DFT results

HfF$_{4}$/NH-terminated TiN(111), NH filling the next N layer, not dissociated, surface concentration 1.08E14 cm-2 by rev-vdW-DF2 (remark: an idealized termination) => shortest Hf_ads–N_surf bond distance 2.36 Å
HfNI2 adsorbed on Hf/N-terminated HfN(100) by rev-vdW-DF2 (remark: the program warned about an electronic state) => smallest bond length between Hf of the adsorbate and N of the surface 2.15 Å, shortest Hf-Hf bond length at the adsorbate/surface interface 3.00 Å, smallest bond length between I of the adsorbate and Hf of the surface 3.06 Å, smallest bond length between N of the adsorbate and Hf of the surface 2.01 Å, d(Hf–I) in the adsorbate 2.85 Å, d(Hf–N) in the adsorbate 1.86 Å